crystal; system; theory; remark; result
hydroxylated m-HfO2(-111) with 2.3 terminal OH, 2.3 bridging OH and 2.3 H2O per nm²; "surface Hf atom (bonded to 6 O, and to O of the adsorbate; 1.9 Å below the adsorbate-free surface's top heavy atom) beside reacted acetic acid (split into C2H3O2 (on Hf) and H (on O)), coverage = 0.76/nm2"; r2SCAN+rVV10; other products may be lower; "minimum bond distance r_min(Hf–O) 1.99 Å; maximum Hf–O bond length 2.33 Å; d(Hf–O_ads) 2.14 Å"
clean Si(001)-(2×1); "reaction SiH3Cl(g) → SiH2Cl* + H* (dissociative adsorption; SiH2Cl goes to the Ge atom and H to the Si atom) at neighbouring atoms of two dimers in one row (bare Si and bare Ge), 2.36 nm² surface cell"; HSE06-D3(BJ)//r2SCAN+rVV10; "r2SCAN+rVV10 missed its lab check on barriers; a state with two lone dangling bonds may have a lower, spin-polarized form"; "E_a (relative to the adsorbed state) 0.56 eV; relative energy of the transition state (zero = separated reactants) -0.05 eV; reverse barrier 1.82 eV; overall activation energy, largest rise from any state to a later one 0.56 eV"
Al-substituted wurtzite Ga0.75Sc0.25N (16.7% cation-site substitution); zero stress, one Ga28Sc12Al8N48 special quasirandom structure (SQS); r2SCAN+rVV10; -; "average Born effective charge of N perpendicular to the c axis -2.75 e; mean Born effective charge of nitrogen parallel to the c axis -2.90 e"
monoclinic (P21/c) HfO2 with La on 6.25% of the cation sites and compensating vacancies on 1.56% of the O sites; clamped to the polar phase's (001) plane at +3% biaxial strain, in its own lowest orientation, one quasi-random Hf30La2O63 cell; r2SCAN+rVV10; not checked against measurements; "mean static dielectric constant at fixed strain 18.9; out-of-plane static dielectric constant at constant strain, long and twofold axes lying in the film plane 20.9; ε_∞ (mean) 4.54; minimum principal value of the static relative permittivity tensor at fixed strain 16.1; intermediate principal component of the static permittivity tensor (clamped) 19.4; ε_max^S (static, largest principal value) 21.1"
gas-phase reaction SnCl3(NEt2) → SnHCl3 + EtN=CHMe; -; PBE0-D3(BJ); not checked against measurements; "298 K reaction enthalpy 90.2 kJ mol⁻¹; molar reaction entropy Δ_rS_m at 298 K and 1 bar 180 J/(mol K)"
glassy ZrO2; one H2O molecule, at rest in the lowest-energy site of one cell, centered 2.12 Å from the nearest atom of the pristine glass, shortest contact H–O 1.31 Å; r2SCAN+rVV10; "a learned potential made the glass; bonds of the glass change; for the intact gas, which may also react with the glass"; "atoms-in-molecules (AIM) net molecular charge -0.06 e; internuclear distance of the longest bond in the molecule 1.102 Å; largest atomic displacement u_max (glass atoms only) 0.53 Å; host strain energy 0.76 eV"
amorphous InGaZnO4 of low density (5.53 g/cm³); "In atom (bonded to 6 O; 3.42 Å from the defect) at interstitial H (charge -1; as a hydroxyl; nearest metals In at 2.6 Å, Ga at 2.6 Å, Ga at 3.1 Å, In at 3.3 Å and Ga at 3.4 Å)"; HSE06 on r2SCAN geometries; "such values missed their lab check, which had only other elements; a learned potential made the glass; metals trap two of the electrons, and in HSE06 such forms are almost never as stable as charge +1"; ¹¹⁵In nuclear quadrupole coupling constant (C_Q) 199 MHz
protonolysis reaction GaF3(g) + HI(g) → GaF2I(g) + HF(g); -; r2SCAN-D4//ωB97X-D3(BJ); -; ΔH_r(T = 298 K) -47.7 kJ mol⁻¹